DFT results

When Y3Mg3CuGe2 in P-62m is calculated with DFT-r2SCAN, the imaginary dielectric function ε<sub>2</sub> (interband only) at 0.5 eV is 17, the imaginary dielectric function ε<sub>2</sub> (interband only) at 0.75 eV is 13, the imaginary dielectric function ε<sub>2</sub> (interband only) at 1 eV is 29, the imaginary dielectric function ε<sub>2</sub> (interband only) at 1.25 eV is 26, the imaginary dielectric function ε<sub>2</sub> (interband only) at 1.5 eV is 25 and the imaginary dielectric function ε<sub>2</sub> (interband only) at 2 eV is 26. We ran DFT-r2SCAN on monoclinic Hf<sub>2</sub>IrZn in P2<sub>1</sub>/m and found that its average atomic basin volume of hafnium from Bader analysis is 14.4 Å3, its average atomic basin volume of iridium from Bader analysis is 26.1 Å3 and its average atomic basin volume of zinc from Bader analysis is 17.9 Å3. We ran DFT-r2SCAN on tetragonal CaRu<sub>2</sub>Ge<sub>2</sub> in I4/mmm and found that its real part of the dielectric constant at a wavelength of 633 nm is 4.1 and its imaginary dielectric function ε<sub>2</sub>(633 nm) is 15. We ran r2SCAN+rVV10 shifted to the HSE06 gap on monoclinic ThS<sub>2</sub>Cl<sub>2</sub> in C2/m and found that its refractive index n for 589 nm light polarised at 51° to the c axis is 2.04, its n (E ∥ b, λ = 589 nm) is 2.12 and its RI at 589 nm (vibration direction 30° from a) is 2.19.